Simulation summary

[TASK] Hf3Ir2CuInSb2 (Imm2, no. 44): calculated energy gap = 0.96 eV
[r²SCAN] In2Ge2O7 (Fd-3m): total magnetic moment per atom = 0.00 Bohr magnetons per atom
[r²SCAN] Sr2AgO3(001) slab (Immm, no. 71): specific surface energy = 0.80 J/m²
[r²SCAN] TaPt9Sn2 (P63/mmc, no. 194): theoretical density = 18.69 g/cm3, decomposition energy (negative if stable) = 45 meV atom⁻¹, E_coh = 5.94 eV per atom, D(EF) = 0.58 per eV per atom